Calculated properties

Within HSE06 hybrid DFT, monoclinic NaTaB2O6 in P21 is found to have a calculated band gap of 5.39 eV.
Within r2SCAN meta-GGA, LiAl3P2S2 in F-43m is found to have a volume of 19.9 Å³/atom.
Within HSE06 hybrid DFT, trirutile LiNbWO6 is found to have a net magnetic moment of 0.00 μB/atom.
LiAlH4 in C2221 was studied in r2SCAN meta-GGA, where its density equals 0.77 g/cm³, its energy above competing phases equals 37 meV/atom and its cohesive energy equals 2.60 eV/atom. Experiment gives LiAlH4 (P21/c) a density of 0.917 g/cm³ (relative density) and a cohesive energy of 1472.7 kJ/mol (298 K).
Within DFT (PBE), TmAlO3 in Pnma (remark: 4f moments left out) is found to have a net magnetic moment of 0.00 μB/atom.
cubic chromium nitride in Pm-3n was studied in r2SCAN meta-GGA, where its density equals 4.14 g/cm³, its energy above competing phases equals 395 meV/atom, its cohesive energy equals 4.61 eV/atom and its states at Fermi level equals 0.25 per eV per atom. When CrN (B1, Fm-3m) is measured, the density is 6.1 g/cm³ (X-ray density). When CrN (NaCl type, Fm-3m) is measured, the cohesive energy is 5.14 eV per atom.
monoclinic Mn3O5 in P2/c was studied in r²SCAN+U, where its formation energy equals -1.91 eV/atom.
hexagonal YbGaGe in P63/mmc was studied in r2SCAN meta-GGA, where its bulk modulus equals 61 GPa.
CaHg2F6 in P-62m was studied in r²SCAN+rVV10, where its formation energy equals -2.54 eV/atom.
δ-Pd2Al3 in P-3m1 was studied in r2SCAN meta-GGA, where its formation energy equals -0.80 eV/atom.
Within r2SCAN meta-GGA, hexagonal YNi3ZnB in P6/mmm is found to have a density of 7.43 g/cm³, an energy above competing phases of -57 meV/atom, a cohesive energy of 4.82 eV/atom and a states at Fermi level of 0.37 per eV per atom.
Within r2SCAN meta-GGA, orthorhombic Nb3BeGa in Pmc21 is found to have a volume of 15.5 Å³/atom.
Within r²SCAN+U, V2(PO4)3 in C2 (remark: the magnetic order is undecided) is found to have a net magnetic moment of 0.06 μB/atom.
Within HSE06 hybrid DFT, trigonal cesium silver bismuth chloride in P-3m1 is found to have a calculated least direct gap of 4.23 eV.
Within r²SCAN+rVV10, rhombohedral Mn2GeTe3 in R-3m is found to have a formation energy of -0.36 eV/atom.
Within r2SCAN meta-GGA, hexagonal TbAuGa in P63/mmc is found to have a shear modulus of 51 GPa and a Young's modulus of 130 GPa.